DFT results

ZrGeTe₃ (1 0 1) surface (Pnma, No. 62) by DFT-r2SCAN → surface energy 0.1 J/m2
BaCdAl₄O₈ (P3̄1m, No. 162) by DFT-HSE06 → calculated band gap 5.4 eV
Sc2TiAs2 (P4/nmm), (001) surface by DFT-r2SCAN → surface energy 0.8 J/m2
MnPd₇ (Fm3̄m, No. 225) by DFT-r2SCAN → volume 15 Å³/atom
La₂Mn₂Si₂C (C2/m, No. 12) by DFT-r2SCAN → energy of formation -0.5 eV/atom
Cr₃Ni₁₂Zn (P4/mmm, No. 123) by DFT-r2SCAN → net moment 0.1 μB/atom
Bi4O3(BO3)2 (P21/c) by DFT-r2SCAN → shear modulus 35 GPa, Young's modulus 92 GPa
Rh₃SnB (P4/mbm, No. 127) by r2SCAN, quasi-harmonic to first order → mean linear thermal expansion at 300 K by r2SCAN 9.4 10⁻⁶/K, mean linear thermal expansion from 300 to 1000 K by r2SCAN 10.2 10⁻⁶/K, mean Grüneisen parameter at 300 K by r2SCAN 2.26, thermal pressure coefficient at 300 K by r2SCAN 5.95 MPa/K
Sc₅Ge₂ (2 0 1̄) surface (C2/c, No. 15) by r2SCAN+rVV10 → surface energy 1.4 J/m2
zinc hexafluorogermanate (011̄2) surface (R3̄, No. 148) by DFT-r2SCAN → surface energy 0.4 J/m2
A15 Nb3Al (Pm-3n), (110) surface by DFT-r2SCAN → work function 4.0 eV
Zn₃In₂O₆ (P1, No. 1) by DFT-r2SCAN → net moment 0.0 μB/atom
Ru₂Ir (1 0 3) surface (I4/mmm, No. 139) by RPBE → adsorption energy of whole N2 in RPBE -0.42 eV
stannite-type Cu₂HgGeTe₄ by r2SCANh → net moment 0.0 μB/atom
zinc-blende indium arsenide (1 1 0) surface (F4̄3m, No. 216) by DFT-r2SCAN (remark: on (110), next to As and In) → barrier to splitting gaseous H2 in r2SCAN 1.048 eV, transition-state energy for splitting H2 in r2SCAN 1.05 eV, energy of H2's fragments side by side in r2SCAN 0.15 eV
PrPdSn (Pnma), (101) surface by RPBE (remark: on (101), next to Pr and Sn) → barrier to splitting adsorbed N2 in RPBE 2.48 eV, barrier to splitting gaseous N2 in RPBE 2.31 eV, energy of N2's fragments side by side in RPBE 1.84 eV, transition-state energy for splitting N2 in RPBE 2.306 eV